| Formula | System | Method | Remark | Result |
|---|---|---|---|---|
| C₆H₆(ads) on Si-terminated TiSi₂(111), C54 phase | - | r²SCAN+rVV10//rev-vdW-DF2 | the same calculation in rev-vdW-DF2 missed its lab check | energy of adsorption (negative = exothermic) -0.49 eV; ΔE_form (ref. CH₄(g) and H₂(g)) 6.78 eV |
| diamond cubic Si | divacancy (V(Si)–V(Si)), μ_tot(q = 0) = 0 μB, μ_tot(q = -1) = 1 μB | HISS | may be a broken-symmetry spin state; the spin is unsure; the carrier moves to other atoms on the way, and a lower barrier may exist; the carrier changes its orbital on the way; such barriers missed their lab check, and real ones can be far lower | Marcus activation energy for electron capture by the defect in charge state 0 0.03 eV |
| the gas-phase reaction Ti(NMe2)3(OSiH3) → Ti(NMe2)2(OSiH3) + NMe2 | - | r²SCAN-D4//PBE0-D3(BJ) | not checked against measurements | bond-breaking enthalpy at 298 K 322.3 kJ/mol |
| isolated system of one neutral carbon atom and one neutral bismuth atom | different orbitals for different spins, lowest state found | scalar-relativistic r²SCAN | spin-contaminated, so the true ground state's may differ | difference between the numbers of majority- and minority-spin electrons at 2 Å 1 |
| bare TiN(100) versus amorphous SiO₂ with 4.1 OH per nm² | initial uptake of tricarbonyl(trimethylenemethane)ruthenium after the inhibitor pyridine (100 Pa; a full layer wherever it stays), gas-phase precursor at a pressure of 10 Pa | transition-state theory on rev-vdW-DF2//r²SCAN+rVV10 (no better than guessing on published processes) | this method missed its lab check on sticking probabilities; first steps on ideal surfaces, not a film's selectivity; one patch of a glass that a learned potential made; the limits are for a further step that takes 1 s or no time; the reference surface relaxed to a lower form; the slab has a lower form; this approach missed its lab check on selectivity; uptake on TiN(100) is rough | lower bound on log10 of the TiN(100):SiO₂ uptake-rate ratio at 150 °C -22.2; lower bound on log10 of the TiN(100):SiO₂ uptake-rate ratio at 250 °C -20.5; lower bound on log10 of the TiN(100):SiO₂ uptake-rate ratio at 350 °C -19.1; upper limit of the base-10 logarithm of the uptake rate on TiN(100) relative to SiO₂ at 150 °C -15.4; upper limit of the base-10 logarithm of the uptake rate on TiN(100) relative to SiO₂ at 250 °C -10.4; upper limit of the base-10 logarithm of the uptake rate on TiN(100) relative to SiO₂ at 350 °C -6.8 |
| 2H-WSe₂ | vacancy–hydrogen complex (V(Se)–Hᵢ), 2H, expt. lattice, q = +1, defect point group C_3v | HSE06 hybrid DFT | - | average distance between the defect H atom and 3 neighboring W atoms 2.047 Å |
| α-cristobalite SiO2(101) with 2.4 OSiMe3 and 2.4 OH per nm² | F atom (bonded to C of the surface; accepting an H bond from O) of reacted XeF2 (split into Xe (with no bond to the surface), F (on Si) and CH3F (with CH3 from the slab, with no bond to the surface)), coverage 0.61 per nm² | PBEsol ΔSCF on r²SCAN+rVV10 geometries | its lab check passed, but had no case like this; one of several forms of this termination; other products may be lower | F 1s XPS binding energy referred to the vacuum level of the surface before adsorption and calibrated to a single measured peak 691.68 eV |
| the reaction CH3CC* → CH3C* + C* on Ru(10-11) | - | rev-vdW-DF2 | not checked against measurements | energy change of the surface reaction, each species adsorbed on its own -0.88 eV |